the gas-phase dissociative electron attachment e⁻ + AlMe2(O2CH) → AlMe2 + O2CH⁻ was studied in r2SCAN-D4//ωB97X-D3(BJ) (remark: not checked against measurements), where its thermochemical threshold Eth(0 K) equals 2.46 eV.